InZrSe3 (P-3m1) by HSE06 → calculated electronic band gap 1.02 eV
orthorhombic sodium lithium gold oxide Na2LiAuO2 (Fmmm) by DD-r²SCANH with spin-orbit coupling → calculated electronic band gap 4.30 eV
trigonal cesium silver indium antimonide CsAg2InSb2 (P-3m1) by r²SCAN+rVV10 → V/N 29.6 Å^3/atom
CaIn2P2 (P63/mmc) by DD-r²SCANH with spin-orbit coupling → DD-r²SCANH direct–fundamental gap difference Eg,dir − Eg 0.20 eV
Co2Pd2Pt6Si (P4/mmm) by r2SCAN → G-modulus 71.6 GPa, Young's modulus of elasticity 193 GPa
rhombohedral rubidium thulium sulfide RbTmS2 (R-3m) by PBE (remark: 4f moments left out) → magnetic moment per atom 0.00 μB per atom
rhombohedral rubidium lanthanum hafnium oxide RbLaHf2O6 (R32) by r2SCAN → magnetic moment per atom 0.00 μB per atom
monoclinic strontium nickel boride SrNi2B2 (C2/c) by r2SCAN → ΔHf -0.29 eV atom⁻¹
orthorhombic palladium molybdenum fluoride PdMoF8 (Ima2) by r²SCAN+U → calculated min. direct gap 0.99 eV
Ca2Mg3CdN4 (P3m1) by HSE06 → calculated min. direct gap 1.82 eV
tetragonal Re3Te2Cl5 (I-4) by r²SCAN+rVV10 → magnetic moment per atom 0.00 μB per atom
hexagonal strontium niobium boride SrNbB4 (P6/mmm), no spin by r2SCAN → G-modulus 171 GPa, Young's modulus of elasticity 389 GPa
ZnTaO3F (Pc) by r²SCAN+rVV10 → V/N 11.3 Å^3/atom
tetragonal zirconium nickel aluminum antimonide Zr2Ni2AlSb (P-4m2) by PBE → magnetic moment per atom 0.00 μB per atom
orthorhombic potassium manganese oxide KMnO2 (Pmc21) by HSE06 → bandgap calculated with the HSE06 hybrid functional 3.79 eV
monoclinic thallium lanthanum oxide TlLaO3 (P21/m) by r2SCAN → first-step weight loss due to O2 release 2.0 %
BaSc2S4 (R-3m) by PBE → ΔHf -2.02 eV atom⁻¹
Ba5(O2)4(OH)2 (C2) by r2SCAN → ΔHf -2.03 eV atom⁻¹
trigonal Al2Na2Sb2O7 (P-3) by PBE → ΔHf -2.09 eV atom⁻¹
monoclinic CrCs4P2Cl2 (C2/m) by r²SCAN+rVV10 → V/N 36.3 Å^3/atom
orthorhombic AlOBr (Pca21) by HSE06 → calculated electronic band gap 4.26 eV
orthorhombic Mg-Rh-In compound MgRhIn (Pmmm) by PBE → mass density 6.44 g cm⁻³, E_compound − E_competing phases -29 meV per atom, atomization energy per atom 3.60 eV atom⁻¹, DOS(EF) 0.34 per eV per atom
triclinic K3AgC3N3 (P-1) by PBEsol → calculated electronic band gap 2.62 eV
Li3CrH6 (R-3) by r2SCAN → calculated electronic band gap 3.17 eV